We ran DFT-r2SCAN on an In atom (bonded to 5 O; 3.06 Å from the defect) at interstitial H (charge +1; as a hydroxyl; nearest metals Ga at 2.3 Å, Ga at 2.6 Å, In at 2.8 Å, In at 3.1 Å and In at 3.1 Å) in amorphous InGaZnO₄ quenched at 3 K/ps (remark: not checked against measurements; a learned potential made the glass; without the cell's charged background, about 0.2 eV higher per unit of positive charge; with the core hole its sign may differ) and found that its initial-state In 1s binding-energy shift (relative to its element's mean in the defect-free film) is 0.22 eV and its initial-state In 1s binding-energy shift (relative to the same atom without the defect) is 0.23 eV.